Computed values

PBEsol predicts that tetragonal Y4BiS3 [I4/mmm] has an atomic volume of 23.1 A^3/atom. HSE06 gives monoclinic tungsten(VI) oxide [P21/c] (+1% equibiaxial strain in (010)) a calculated band-gap energy of 2.56 eV. Experimentally, unstrained WO3 (P21/c) has a band gap of 2.7 eV. SevenNet-l3i5 (machine-learned potential) predicts that ScAgCd2 [Fm-3m] has an atomic volume of 20.3 A^3/atom. PBEsol predicts that tetragonal CsRbRhCl4Br2 [I-4m2] has a ΔH_f of -1.25 eV per atom.